When Si interstitial defect near the interface between SiO2 and the underlying Si3N4 (2.3 Å into the amorphous Si3N4 from interface 1, bonded to 2 N at charge +2, bonded to 1 N + 3 Si at charge -2) is calculated with r²SCAN (remark: one site in one model; includes a wider rearrangement of the stack; the same calculation in HSE06 missed its lab check), the 0/-1 trap level above the valence band edge of amorphous Si3N4 is 2.29 eV.